Simulation summary

We ran r²SCAN ΔSCF on a complex of substitutional Na on the Ca site and a F vacancy in cubic CaF2 (Fm-3m) (charge 0, atom: Ca with 7 F at 2.27 to 2.33 Å, 2.5 Å from the defect) (remark: such values missed their lab check, which had only other elements) and found that its core-level Ca 2p binding-energy shift (relative to the perfect crystal) is -0.01 eV, its initial-state part of the Ca 2p shift (relative to the perfect crystal) is -0.01 eV and its final-state (screening) part of the Ca 2p shift (relative to the perfect crystal) is 0.00 eV.